Simulation summary

Task: estimate the r²SCAN+rVV10 result for Ca7Cd2Se3S6 (P-3m1).
Answer: crystal density 3.73 g/cm³, energy relative to the most stable decomposition products 20 meV/atom and cohesive energy of the solid 4.54 eV per atom

Task: estimate the r2SCAN result for TiMnN2 (P2/c).
Answer: enthalpy of formation -1.21 eV per atom

Task: estimate the r²SCAN+rVV10 result for the (331) surface of LiVIr2 (Fm-3m).
Answer: specific surface energy 3.21 J/m2

Q: What does r2SCAN give for the (101) surface of PrNiRhAs2 (P4/nmm)?
A: The WF is 3.18 eV.

Q: What does HSE06 give for In2CuAsS2 (I-4m2)?
A: The calculated band gap E_g is 0.64 eV.

Task: estimate the r2SCAN result for Pt6Ni26Ge30BAs (001) (Pm) (spin polarization neglected).
Answer: specific surface energy 1.33 J/m2

Task: estimate the r2SCAN result for AlCuTeS (Pmc21).
Answer: shear modulus 31 GPa and E 81 GPa

Task: estimate the r2SCAN result for Ba3Pt2ZrO9 (P63/mmc).
Answer: crystal density 8.02 g/cm³, energy relative to the most stable decomposition products -8 meV/atom and cohesive energy of the solid 5.63 eV per atom

Q: What does r²SCAN+rVV10 give for RuMg2Ca2O2 (I4/mmm)?
A: The surface energy for the energetically favored orientation and termination is 0.91 J/m2.

Q: What does r²SCAN+rVV10 give for ordered Ga0.5Al0.5Te (Cm) (spin polarization neglected)?
A: The enthalpy of formation is -0.43 eV per atom.

Task: estimate the r2SCAN result for Ca4MgS5 (I4/m).
Answer: net magnetization 0.00 μB per atom

Task: estimate the r2SCAN result for Mg4Sr3ON4 (10-1) (C2/m).
Answer: ionisation energy 2.97 eV